Calculated properties

* Fe2Ir2O7 (Fd-3m): r2SCAN meta-GGA (remark: not the ground state) bulk modulus 215 GPa
* InGaB2As4 (P1): SevenNet-0 (machine-learned potential) bulk modulus 75 GPa
* Sc<sub>6</sub>O<sub>5</sub> (#12): SevenNet-l3i5 (machine-learned potential) bulk modulus 152 GPa
* Ga<sub>8</sub>Te<sub>3</sub>Se<sub>5</sub> (#156): MACE-MPA-0+D3(BJ) (machine-learned potential) bulk modulus 34 GPa